DFT results

RbTlPdI4 [P4/mmm], (112) surface plane, against: TiO2 by band alignment (HSE06, as a correction to r²SCAN+rVV10) (remark: about 1.2 eV less on a face of like energy) => energy barrier for hole transfer from rutile-phase TiO2 calculated with HSE06 -2.12 eV, HSE06 minimum band offset relative to rutile TiO2 -2.12 eV